GGA-PBEsol gives the (100) SnGe2Si2 surface (space group C2/m) (10.1 Å film, hydrogen-capped) an ionization energy of 4.55 eV.
HSE06+D3(BJ) gives an ultrathin sheet of SbSeCl (space group P21/m) (2 layers) an ionization energy of 6.47 eV.
r2SCAN+D3(BJ)-ATM gives the (100) BaI4 surface (space group P-1) (17.2 Å film) an ionization energy of 6.25 eV.
HSEsol+SOC predicts that a (001) film of CuBiO3 (about 13 Å thick (on the ordered crystal's own axes), with Sb for the outermost Bi) has an ionization energy of 6.94 eV.
HISS+SOC gives the (010) Mg2ZrO4 surface (space group C2/m) (8.3 Å film) an ionization energy of 5.87 eV.
r²SCAN predicts that a (111)-oriented film of cerium dioxide (CeO2) (about 9 Å thick, with Se for the outermost O) has an ionization energy of 7.01 eV.
r²SCAN predicts that the (100) YScGa surface (space group Pnma) (7.6 Å film) has an ionization energy of 3.87 eV.
WC predicts that the (010) Pb3S2Se surface (space group P21/m) (8.4 Å film) has an ionization energy of 4.49 eV.
GGA-PBEsol gives the (11-20) surface of MgCuAs (space group P3m1) (4.1 Å film) an ionization energy of 4.67 eV.
r²SCAN gives an ultrathin sheet of U4O8BrCl3 (remark: doubtful) an ionization energy of 6.23 eV.
r²SCAN gives the (11-20) In4P3As surface (space group P3m1) (6.3 Å film) an ionization energy of 5.63 eV.
HISS gives the (11-20) Ba2Zn2SiSn surface (space group P-6m2) (4.5 Å film) an ionization energy of 3.19 eV.
r²SCAN predicts that the Sr_Ca defect in a sheet of calcium hydride iodide (CaHI) (12.5% Sr) has an ionization energy of 6.84 eV.
r2SCAN+D3(BJ) predicts that the (11-20) AuGaS2 surface (space group R-3m) (7.2 Å film) has an ionization energy of 6.27 eV.
GGA-PBEsol gives the (010) surface of CsLiPbSe2 (space group C2/m) (9.0 Å film) an ionization energy of 3.65 eV.
r²SCAN predicts that a (010)-oriented film of TlCdSb (about 10 Å thick) has an ionization energy of 4.16 eV.